Simulation summary

Q: What does r2SCAN with the gap of HSE06, with independent particles give for LiTiPtGa in F-43m?
A: The largest principal refractive index at 1550 nm is 4.20.

Q: What does r2SCAN with the gap of HSE06, with independent particles give for SiSe2 (silicon diselenide) in P-3m1?
A: The largest principal refractive index at 1550 nm is 3.11.

Q: What does r2SCAN with the gap of HSE06, with independent particles give for AgGaSi2As4 in I-4?
A: The largest principal refractive index at 1550 nm is 3.88.

Task: estimate the r2SCAN+rVV10 with the gap of HSE06, with independent particles result for VTcN4H4 in Pbcm.
Answer: largest principal refractive index at 1550 nm 3.44

Q: What does r2SCAN with the gap of HSE06, with independent particles give for CuGaGeSiAs2P2 in P1?
A: The largest principal refractive index at 1550 nm is 3.59.

Task: estimate the r2SCAN with the gap of HSE06, with independent particles result for LiBeSb in F-43m.
Answer: largest principal refractive index at 1550 nm 3.35

Q: What does r2SCAN with the gap of HSE06, with independent particles give for Ge2W2Mo3N4Te6S2 in P3?
A: The largest principal refractive index at 1550 nm is 3.62.